{"compound": "Ca₄PbI₄", "space_group": "C2/m", "method": "rev-vdW-DF2", "theoretical band gap Eg [eV]": 0.17}
{"compound": "wurtzite BP", "space_group": "P6₃mc", "method": "r2SCAN+rVV10", "magnetic moment per atom [μ_B/atom]": 0.00}